Computed values

Within r2SCAN+rVV10, the (101) face of SnMgCu₂Te₄ (I4̄2m, tetragonal) (a half-occupied layer of Mg termination above Te, from the bulk band edges) is found to have an ionization energy of 5.2 eV.
The (011) face of ZnGeAsP (I2₁2₁2₁, orthorhombic) (a half-occupied layer of As termination above Zn, from the bulk band edges) was studied in HSE06 hybrid DFT, where its ionization energy equals 4.9 eV.
The (100) surface of BaHfS3 (Pnma) (ending in 2 S over Ba, from the bulk band edges) was studied in HSE06 hybrid DFT, where its ionization energy equals 6.8 eV.
Within HSE06 hybrid DFT, the (100) surface of InTeCl (P21/c) (ending in TeCl over In, from the bulk band edges) is found to have an ionization energy of 6.7 eV.
Within r2SCAN meta-GGA, the (0001) face of palmierite-type strontium orthophosphate (Sr termination above 3 O, from the bulk band edges) is found to have an ionization energy of 4.6 eV.
The (001) surface of Ba2Al6O11 (Pnnm) (ending in AlO2 (out of AlO4) over Ba4Al2O6, from the bulk band edges) was studied in r2SCAN meta-GGA, where its ionization energy equals 5.3 eV.
Within r2SCAN+U, the (010) face of Tutton salt Rb₂Mn(SO₄)₂·6H₂O (O termination above H, from the bulk band edges) is found to have an ionization energy of 5.5 eV.
Within HSE06 hybrid DFT, the (112̄0) face of molybdenum(VI) oxide (MoO₃) (R3c, rhombohedral) (a half-occupied layer of O termination above a half-occupied layer of O and O, from the bulk band edges) is found to have an ionization energy of 9.7 eV. When MoO3 (Pnma) is measured, the ionisation energy is 9.5 eV.
Within HSE06 hybrid DFT, the (001) face of AlZnAg₂F₇ weberite (4 F termination above Ag₂Al₂, from the bulk band edges) is found to have an ionization energy of 7.5 eV.
The (110) face of MoCa₆O₈ (I4/mmm, tetragonal) (Ca₂MoO₄ termination above O, from the bulk band edges) was studied in r2SCAN+U, where its ionization energy equals 3.3 eV.
Within HSE06 hybrid DFT, the (001) surface of C5H16Cl2MgO9P2 (P-1) (ending in H over half a plane of H and H, from the bulk band edges) is found to have an ionization energy of 7.2 eV.
The (110) face of BiGa₈As₇ (F4̄3m, cubic) (Ga₄BiAs₃ termination above Ga, from the bulk band edges) was studied in HSE06 hybrid DFT, where its ionization energy equals 4.9 eV.
Within r2SCAN meta-GGA, the (001) surface of Ga3AlO6 (P-1) (ending in 2 O over GaAl, from the bulk band edges) is found to have an ionization energy of 8.3 eV.
The (10-11) surface of AlAsO4 (P3121) (ending in half a plane of Al over AlO, from the bulk band edges) was studied in r2SCAN meta-GGA, where its ionization energy equals 9.4 eV.
The (101̄1) face of Ru₃Hf₂Sb₂ (R3m, rhombohedral) (Sb termination above Ru, Hf, Ru, Sb and Ru, from the bulk band edges) was studied in HSE06 hybrid DFT, where its ionization energy equals 4.3 eV.
The (101) face of AlAg₂BS₄ (I4̄, tetragonal) (S termination above B, from the bulk band edges) was studied in r2SCAN meta-GGA, where its ionization energy equals 6.2 eV.